Computed values

compound; space group; method; electron occupation of the 4p subshell per arsenic atom; As 4p-band center vs. EF (occupied states) [eV]
SrRhIrAs2; I-4m2; r2SCAN; 3.7; -4.65